PBE0-D3(BJ)//ωB97X-D3(BJ) run on WCl5(NH2)(g) dissociating to WCl5(g) and NH2(g) (remark: not checked against measurements) finished: bond dissociation energy D_0 = 2.25 eV
CCSD(T)//ωB97X-D3(BJ) run on unimolecular decomposition of PbOF2(g) to PbF2(g) and O(g) (remark: not checked against measurements) finished: bond dissociation energy D_0 = 0.58 eV
r2SCAN-D4//ωB97X-D3(BJ) run on the gas-phase dissociation GaMe2(acac) → GaMe(acac) + CH3, acac: acetylacetonato (remark: not checked against measurements) finished: bond dissociation energy D_0 = 3.10 eV
PBE0-D3(BJ)//ωB97X-D3(BJ) run on gas-phase dissociation GeMe2Br → GeMeBr + CH3 (remark: not checked against measurements) finished: bond dissociation energy D_0 = 1.77 eV